Computed values

- La₂Rb₂S₆U (C2/m): r2SCAN+rVV10 NN U–S separation 2.71 Å, NN La–S separation 2.88 Å, NN Rb–S separation 3.36 Å
- CoFe₂ (P3̄m1): r2SCAN plasma energy 6.10 eV, rms Fermi velocity ⟨v_F²⟩^(1/2) 6.16 ×10⁵ m/s, resistivity–mean free path product (ρλ) 10.8 ×10⁻¹⁶ Ω m², lowest plasma frequency ωp 6.09 eV, maximum plasma frequency 6.12 eV, ρ0λ along the best axis 10.7 ×10⁻¹⁶ Ω m²
- CuI₆MnRb₂ (Cm): r2SCAN+U+rVV10 partial DOS of Cu 3d states at EF per eV and Cu atom 0.22, partial DOS of Mn 3d states at EF per eV and Mn atom 0.060, partial DOS of I 5p states at EF per eV and I atom 0.11
- BCu₂S₃ (Cmc2₁): r2SCAN partial DOS of Cu 3d states at EF per eV and Cu atom 0.82, partial DOS of B 2p states at EF per eV and B atom 0.050, partial DOS of S 3p states at EF per eV and S atom 0.71
- Au₂BaS₃SeSi (P1): r2SCAN+rVV10 elastic tensor component C44 9.5 GPa, elastic tensor component C55 16.3 GPa, elastic tensor component C66 16.2 GPa, elastic tensor component C14 6.5 GPa, elastic tensor component C15 -0.1 GPa, elastic tensor component C16 0.8 GPa
- AgBa₂In₃Pd₄ (P4̄m2): r2SCAN formation enthalpy -0.59 eV/atom
- dhcp palladium: r2SCAN bandwidth of hyperbolic dispersion 0.00 eV, interband ε2 averaged over 800–2500 nm 49
- strontium pyroniobate (Cmcm): r2SCAN K/G 1.91, longitudinal wave velocity 6.61 km/s, transverse wave speed cT 3.67 km/s, Debye sound velocity vD 4.08 km/s, Debye temperature 505 K, minimum lattice thermal conductivity κ_min 1.3 W/m-K